In3NPAs (#44) by SCAN -> volume 22.5 Å³/atom
WMoS2Te2 (#156), at 4 GPa by rev-vdW-DF2 -> change in volume -6.749 %
SnVGe2 (#25) by PBE (remark: doubtful) -> mean Fermi velocity 2.387 10⁵ m/s
MgFeAu (#38), at 5 GPa by PBE -> lattice constant a 4.337 Å, lattice constant b 8.552 Å, lattice constant c 4.975 Å, density 9.975 g/cm³, mean distance to the nearest neighbour 2.641 Å, mean distance from the Fe site to its 12 nearest neighbours 2.779 Å